Calculations on L21 Co2FeGa with r2SCAN meta-GGA yield a bulk modulus of 203 GPa.